Y2GeAs (space group Cmcm), (010) surface, 11.1 Å film
functional: mBEEF
remark: doubtful: it includes the strain energy of another functional's geometry
surface formation energy: 0.8 J m⁻²

tetragonal NbTiV (space group P4/nmm), (110) slab, 4.5 Å thin film
functional: PBEsol
surface formation energy: 2.2 J m⁻²

tetragonal Fe4Sn6Y (space group I-42m), (001) slab, 9.4 Å thin film
functional: PBEsol
surface formation energy: 1.2 J m⁻²

hexagonal Ca3InN3 (space group P63/m), (0001) slab, 10.0 Å thin film
functional: r²SCAN+SOC
surface formation energy: 0.6 J m⁻²

Ti2Ni2GeSi (space group Pmc21), (010) surface, 7.0 Å film
functional: PBEsol
surface formation energy: 2.5 J m⁻²

orthorhombic Al2CuPd6 (space group Fmmm), (100) slab, 6.0 Å thin film
functional: HSE12s
remark: doubtful: it includes the strain energy of another functional's geometry
surface formation energy: 1.5 J m⁻²

tetragonal AsCeORu (space group P4/nmm), (100) slab, 8.1 Å thin film
functional: r²SCAN+SOC
remark: doubtful: it includes the strain energy of another functional's geometry
surface formation energy: 1.5 J m⁻²

orthorhombic Ag2GeS4Si (space group Pmn21), (010) slab, 12.8 Å thin film
functional: PET-OMAD-S (machine-learned potential)
surface formation energy: 0.2 J m⁻²